Calculated properties

At the CCSD(T) with a fixed core hole on r2SCAN+rVV10 geometries level, an F atom (bonded to S; F-S 1.66 Å; one of 2 alike) of gaseous sulfur tetrafluoride (SF4) (single molecule in vacuum) shows a F 1s XPS chemical shift referenced to the F atom bonded to H in the free HF molecule of -1.50 eV.
At the DFT (r2SCAN) level, CaO (calcium oxide) (#225) (under uniaxial tension along [100], all other stress components relaxed) shows a lowest phonon frequency at 5% tensile strain (small-supercell wavevectors, translational modes excluded, negative if imaginary) of 4.47 THz and a lowest phonon frequency at 7.5% tensile strain (small-supercell wavevectors, translational modes excluded, negative if imaginary) of 2.21 THz.
According to G0W0@ωB97X-D3(BJ)//ωB97X-D3(BJ), gaseous NbCl5(py) (name: pentachloro(pyridine)niobium) (remark: not checked against measurements) has an electron binding energy of occupied level 1, numbered downward from the highest with degenerate levels taken together of 10.4 eV, an electron binding energy of occupied level 2, numbered downward from the highest with degenerate levels taken together of 10.4 eV, an electron binding energy of occupied level 3, numbered downward from the highest with degenerate levels taken together of 10.9 eV, an electron binding energy of occupied level 4, numbered downward from the highest with degenerate levels taken together of 11.0 eV, an electron binding energy of occupied level 5, numbered downward from the highest with degenerate levels taken together of 11.2 eV and an electron binding energy of occupied level 6, numbered downward from the highest with degenerate levels taken together of 11.3 eV.
According to harmonic transition-state theory on rev-vdW-DF2, N$_2$H$_4$* → 2 NH$_2$* on (CH$_3$)$_3$CN-precovered Mo(110) (2.9 (CH$_3$)$_3$CN/nm²) (surface cell area 1.75 nm²) (remark: this method missed its lab check on clean surfaces' barriers; any barrier to entering the layer is left out) has a log10(reaction probability per collision from the gas) at 300 °C, site blocking by the layer ignored of 0.0.
According to DD-PBE0 on HSE06 geometries, the Hf$_{\mathrm{Al}}$–Zn$_{\mathrm{Al}}$ pair in AlN (aluminum nitride) (charge -1, spin 1/2, about Cs symmetry, nucleus: N with 4 Al at 1.87 to 1.90 Å, 3.66 Å from the atom with the most spin, mean of 2 alike) has an isotropic ¹⁴N hfcc of 14.1 MHz, a ¹⁴N dipolar HFCC A$_{dip}$ (A∥ = A$_{iso}$ + 2A_dip) of 1.01 MHz and a local spin population from Voronoi analysis of 0.037 electrons.
At the r2SCAN with semicore states level, a Zn atom (bonded to 4 O at 1.91 to 2.02 Å) in amorphous oxide with a metal composition of In:Ga:Zn = 3:1:1 (defect-free quenched configuration #6) (remark: such values missed their lab check; a learned potential made the glass) shows a ⁶⁷Zn NMR quadrupolar coupling parameter C_Q of 16.5 MHz.
According to DFT (r2SCAN), an O atom (bonded to 3 Ga; 3.00 Å from the defect) at an O vacancy with one H 4.0 Å away (charge +1; as H on metal; the missing O was bonded to 3 Ga; the metals nearest to the vacant site are Ga at 1.7 Å, Ga at 2.1 Å, Ga at 2.4 Å, Ga at 3.0 Å and Ga at 3.4 Å) in a-GaZnO (Ga:Zn = 5:1) (remark: such values missed their lab check; a learned potential made the glass; includes a lasting rearrangement of the glass) has a ¹⁷O quadrupole coupling constant (C_Q) of 4.41 MHz and an EFG asymmetry parameter η of 0.40.
At the ωB97M-V/C-PCM//B3LYP-D4 level, the breaking of the silicon-silicon bond in SiH(SiH$_3$)$_2$-SiH$_3$ (a molecular model of silicon) by the F⁻ ion in water (2 additional explicit water molecules, 1 M etchant, associative mechanism) (remark: this method missed its lab check; the change with temperature is unreliable) shows a log10 of the Eyring rate constant per bond (s⁻¹) at 80 °C and 1 M etchant of -1.9.
According to G0W0 from r2SCAN + r2SCAN relaxation energies, a P$_{\mathrm{O}}$ center in MgZnO$_2$ (#26) (ordered alloy, substitution at a 2a site surrounded by 2 magnesium and 2 zinc atoms, on average 1.98 Å away) (remark: the host's gap may be too narrow; not converged with the cell's size; not checked against measurements) has a (−/0) defect level above the top of the valence band of 3.31 eV.
According to r2SCAN ΔSCF on r2SCAN+rVV10 geometries, a Cl atom (in ClTi; bonded to Ti) of the adsorbed product of the step O-H* + (O)2TiCl2* → (O)3TiCl* + HCl (earlier: TiCl4 binds at O-H and loses Cl as HCl, then the grafted group loses Cl as HCl to another O-H) on hydroxyl-terminated α-Al$_2$O$_3$(0001) at a bridging OH coverage of 15.3 nm⁻² (coverage 0.73 × 10¹⁴ cm⁻²) (remark: not checked against measurements; the product may have lower forms) has a Cl 2p3/2 XPS chemical shift referenced to the Cl atom bonded to Ti in the free TiCl$_4$ molecule of -3.09 eV, a Cl 2p3/2 binding-energy shift excluding final-state relaxation, relative to Cl bound to Ti in gaseous TiCl$_4$ of -2.50 eV and a core-hole screening part of the Cl 2p3/2 CLS relative to Cl bonded to Ti in an isolated TiCl$_4$ molecule of -0.59 eV.
According to DFT (r2SCAN), a Ga atom (bonded to 4 O; to 5 O without the defect; 2.43 Å from the defect) at an O vacancy holding two H (charge +2; as one H on metal and a hydroxyl; the missing O was bonded to 1 In, 1 Ga and 2 Zn; nearest metals Zn at 2.0 Å, Zn at 2.0 Å, In at 2.2 Å, Ga at 2.4 Å and Zn at 3.4 Å) in amorphous oxide with a metal composition of In:Ga:Zn = 1:1:2 (remark: not checked against measurements; a learned potential made the glass; without the cell's charged background, about 0.2 eV higher per unit of positive charge; with the core hole its sign may differ) has an initial-state chemical shift of the Ga 1s binding energy from its mean in the defect-free film of 0.71 eV and a Ga 1s binding energy shift in the initial-state approximation, relative to the same atom without the defect of 0.29 eV.
At the r2SCAN+rVV10//rev-vdW-DF2 level, *CCCHCHO + *O → *CCCHCO + *OH on Rh(100) (remark: not checked against measurements) shows a ΔE$_{rxn}$ (species adsorbed separately) of 0.00 eV.
At the hybrid DFT (HSE06) level, the As$_{\mathrm{Si}}$–Sn$_{\mathrm{Si}}$ pair in alpha-quartz silica (charge 0, spin 1/2, about C1 symmetry, nucleus: O with 1 As at 1.74 Å and 1 Sn at 1.93 Å, 1.74 Å from the atom with the most spin) (remark: this charge is never the stable one) shows a p contribution to the site's PAW-sphere spin magnetisation of 0.022 electrons.
According to rev-vdW-DF2, the band of the C-C stretch of CH3 bonded to C (2 modes per cell) at the reacting site after the step ZnEt2 → ZnEt* + Et* on Ru(0001) covered by a quarter monolayer of hcp-hollow O in a (2×2) structure (cell area 1.0 nm²) (remark: the product may have lower forms) has a d$_{avg}$ of the bonds involved in the stretching mode of 1.524 Å.
At the r2SCAN+rVV10 on rev-vdW-DF2 geometries level, an ordered monolayer of the amine C10H6F17N (R-NH2 → RNH2*, R = 1H,1H,2H,2H-perfluorodecyl) on clean rutile TiO$_2$(110) (coverage 3.49 molecules nm⁻², 2 per surface cell) (remark: not checked against measurements; sensitive to the slab's thickness) shows a reaction energy per molecule relative to the uncoated surface and gas-phase molecules (negative = favorable) of -2.10 eV.
According to TASK, Si occupying one C site near the interface between (0001)-oriented 4H-SiC and its Al$_2$O$_3$ overlayer (depth 3.2 Å in 4H-SiC from interface 2, C-face (000$\bar{1}$) 4H-SiC/Al$_2$O$_3$, 4-fold Si-coordinated site) (remark: one site in one model; one charge is only metastable; the same calculation in HSE06 missed its lab check) has an ε(+2/+1) − E$_{VBM}$, 4H-SiC of -0.34 eV.